crystal	symmetry	case	theory	remark	result
the gas-phase dissociative ionization e⁻ + SrI2 → SrI⁺ + I + 2 e⁻	-	-	ωB97M-V//ωB97X-D3(BJ)	not checked against measurements	0 K thermochemical limit for the reaction 9.22 eV
Sr-Ti co-doped wurtzite AlN with 4.17% Sr and 4.17% Ti on the cation sites	-	stress-free, one quasi-random Al44Sr2Ti2N48 cell	HSE	-	static dielectric constant in the c-plane, strain-clamped 8.41; static dielectric constant along c at fixed strain 10.70
the reaction Mo(N(CH3)2)4* → Mo(CH3NCH2)(N(CH3)2)3* + H* on Mo(110) precovered with 14.3 Si per nm²	-	1.75 nm² cell	harmonic transition-state theory on r2SCAN+rVV10//rev-vdW-DF2	the same calculation in rev-vdW-DF2 missed its lab check on clean surfaces' barriers; an adsorbed state may be short-lived; the surface itself rearranges	common logarithm of the rate constant of the back reaction in s⁻¹ per site, at 300 °C and unit coverages -3.6
gaseous TaH2Cl	-	name: chlorodihydridotantalum	r2SCAN-D4//ωB97X-D3(BJ)	not checked against measurements; a ground state's spin is unsure	EA_adiab 1.09 eV; vertical electron detachment energy of the anion 1.38 eV
substitutional Si on Ti sites at the (113) twin boundary in C54 TiSi2	-	1.4 solute atoms per nm², with a the shortest axis and c the longest	GGA-PBEsol	not checked against measurements	segregation energy at the most favourable site relative to the corresponding bulk TiSi2 site, negative if bound -2.15 eV
YAl3N4	Cm	zirconium replacing aluminum, an ordered alloy, on the 2a site with 4 N neighbours at a mean 1.95 Å	r²SCAN	-	unpaired electron number in the q = +1 state 0.0; unpaired electron number in the q = 0 state 1
fluorinated α-Al2O3(0001), with 15.3 bridging F per nm²	-	-	r2SCAN+rVV10	a thin slab's edges, which may be those of its other face	VBM vs. vacuum -9.32 eV; CBM vs. vacuum -1.61 eV
pair of neutral Ar and Rh atoms in vacuum	-	lowest electronic state found, head-on collision, by centre-of-mass energy	scalar-relativistic PBE0	not checked against measurements	closest-approach distance at 1000 eV 0.567 Å; closest-approach distance at 3000 eV 0.3874 Å